| Compound | Symmetry | Functional | Theoretical Eg [eV] |
|---|---|---|---|
| NbTaAl10 | P312 | HSE06 | 0.00 |